DFT results

PET-OMat-S (machine-learned potential) run on FePdNi6 [P-6m2] finished: lowest optical phonon at the zone centre (negative if imaginary) = 113.7 cm⁻¹
r2SCAN run on Nb4Co3Ni [Amm2] finished: lowest optical phonon at the zone centre (negative if imaginary) = -42.68 cm⁻¹